FeNi2InC (space group P4/mmm) | r²SCAN with spin–orbit coupling | orbital contribution to the Fe magnetic moment with spins oriented along the a axis 0.018 μ_B | Fe orbital moment for magnetization along the b axis 0.021 μ_B
Ni5Ir (space group C2/m) | r²SCAN | EFG tensor eigenvalue Vzz for Ir -2.39 ×10²¹ V/m² | quadrupole asymmetry parameter for iridium 0.10 | Ir NQCC (absolute value) 47.1 MHz | highest nuclear quadrupole resonance frequency of iridium 23.6 MHz
Sr3Ca2Pt2 (space group C2/m) | r²SCAN | EFG tensor eigenvalue Vzz for Pt 6.00 ×10²¹ V/m² | quadrupole asymmetry parameter for platinum 0.88
MgIr3B2 (space group P6/mmm), recoil-free γ-ray resonance absorption by iridium-193 | r²SCAN | nuclear quadrupole splitting of Ir 1.98 mm/s | EFG tensor eigenvalue Vzz for Ir 12.6 ×10²¹ V/m² | quadrupole asymmetry parameter for iridium 0.39
Ti3Rh4Au (space group R-3m), recoil-free γ-ray resonance absorption by gold-197 | r²SCAN | nuclear quadrupole splitting of Au 0.06 mm/s | EFG tensor eigenvalue Vzz for Au 0.59 ×10²¹ V/m² | quadrupole asymmetry parameter for gold 0.00
KZn(CO3)F (space group P-6c2), at 300 K | r²SCAN | percentage contribution of four-phonon processes to the scattering of heat-carrying phonons 20 | tunnelling contribution as a percentage of thermal conductivity 24
MnIrTe4 (space group P2/m) | r²SCAN+rVV10 | EFG tensor eigenvalue Vzz for Ir 7.24 ×10²¹ V/m² | quadrupole asymmetry parameter for iridium 0.98
YPt3Al9 (space group R32) | r²SCAN | EFG tensor eigenvalue Vzz for Pt 4.24 ×10²¹ V/m² | quadrupole asymmetry parameter for platinum 0.09
La3Pt2 (space group R-3m) | r²SCAN+rVV10 | EFG tensor eigenvalue Vzz for Pt -0.94 ×10²¹ V/m² | quadrupole asymmetry parameter for platinum 0.00
Rb2BiF6 (space group P21/c) | r²SCAN | shortest Bi–F distance 2.13 angstrom | shortest Rb–F distance 2.83 angstrom
CaSb2Te4 (space group R-3m), holes | r²SCAN with spin–orbit coupling (remark: The undoped crystal's own electrons and holes change the coefficient by 10 μV/K or more up to 10¹⁸ per cm³ at 600 K and up to 10¹⁹ at 900 K, and the second set's often at heavier doping and lower temperature too. Those values, of which some even have their sign reversed, hang on the gap, and on giving electrons and holes the same relaxation time. r2SCAN usually makes a gap too narrow. HSE06 gives these bands a gap of 0.53 eV) | 300 K Seebeck coefficient when doped to 1e+21 carriers per cubic centimeter 18 μV K⁻¹
Ti2Se3 (space group R-3c) | r²SCAN | Dsw 1280 meV Å² | exchange stiffness coefficient 9.8 pJ/m
Sr2Ir2Zn3 (space group C2/m) | r²SCAN | EFG tensor eigenvalue Vzz for Ir 25.1 ×10²¹ V/m² | quadrupole asymmetry parameter for iridium 0.56
Rb3Cu2NiCl9 (space group P-3m1) | HSE06 | calculated band gap 1.06 eV
Rb2As2P (space group Fmmm) | r²SCAN+rVV10 shifted to the HSE06 gap | direct absorption coefficient at 589 nm 46 per μm
iron(II) iodide (FeI2) (space group C2/m) | HSE06 | calculated direct band gap 3.12 eV | calculated Eg^SOC 2.78 eV
CrFe2Ir9 (space group P4/mmm) | r²SCAN with spin–orbit coupling | MAE density -9.61 MJ/m³
Mg6ZrO8 (space group Fm-3m), Zr-on-Mg antisite (ZrMg) | r²SCAN with HSE06 band edges (remark: The perfect crystal gains by a distortion that a defect or a carrier set off in another calculation, so it is probably unstable at 0 K, and these numbers are for the undistorted form) | (-/2-) double acceptor level below the conduction band 0.03 eV
NbCoRu2 (space group P4/mmm) | r²SCAN with spin–orbit coupling | MAE density 0.25 MJ/m³ | magnetocrystalline anisotropy (MCA) 0.086 meV per magnetic atom
CaAgAuZn2 (space group Imm2) | r²SCAN | EFG tensor eigenvalue Vzz for Au -20.1 ×10²¹ V/m² | quadrupole asymmetry parameter for gold 0.15 | Au NQCC (absolute value) 265 MHz | highest nuclear quadrupole resonance frequency of gold 133 MHz
Bi2Mo3O12 (space group P21/c), Tm on Bi's site, site 4e at 0.26 0.63 0.76, in the growth that favours it most | r²SCAN with HSE06 band edges (remark: further charges may be stable) | defect formation energy with EF halfway between the VBM and CBM 0.43 eV
CrRh4Pt4 (space group I4/mmm) | r²SCAN | EFG tensor eigenvalue Vzz for Rh 0.86 ×10²¹ V/m²
RbHB2P2O9 (space group P21/c), at 300 K | r²SCAN | intragrain lattice thermal conductivity along a for a grain size of 100 nm 1.8 W/m·K | grain-interior phonon thermal conductivity parallel to c at 100 nm grain size 1.4 W/m·K
C15 ScNi2(110)/trigonal BeF2(10-10) contact | r²SCAN+rVV10 with HSE06 band edges (remark: this method failed a lab check: a barrier's change between two metals on one substrate) | Schottky barrier to the conduction band 2.89 eV | Schottky barrier to the valence band 8.17 eV